Calculated properties

Task: estimate the r2SCAN result for the tantalum osmium carbide Ta$_{27}$Os$_{16}$C$_{26}$ (space group No. 147) (no spin).
Answer: K$_{0}$ 346 GPa